We ran HSE06 on monoclinic ordered ZnTe$_{0.75}$S$_{0.25}$ (Cc) (P1 ordering, 42% unlike pairs) and found that its calculated energy band gap is 1.9 eV.

When tetragonal LiRh$_{2}$Si$_{2}$ (P4/mbm) is calculated with MACE-MPA-0 (machine-learned potential), the formation energy per atom is -0.8 eV per atom.

We ran PBE on tetragonal La$_{2}$NiAlO$_{6}$ (P4/mmm) and found that its net magnetization is 0.0 μB/atom.

When trigonal PbHgSe$_{2}$ (P3m1) is calculated with r2SCAN+rVV10, the formation energy per atom is -0.3 eV per atom.